Computed values

HSE06 hybrid DFT gives a (111)-oriented surface of tetragonal Pb3SnTe4 (lead tin telluride) (space group P4/mmm) (PbTe termination above PbTe and SnTe, from the bulk band edges) a valence band maximum below the vacuum level of 4.30 eV.
r²SCAN+rVV10 with HSE06 band edges gives Mn on Li's site in KLi2AsSe4 (space group I-42m) (remark: further charges may be stable) an unpaired electron count at charge +1 of 5 and an unpaired electron count at charge 0 of 4.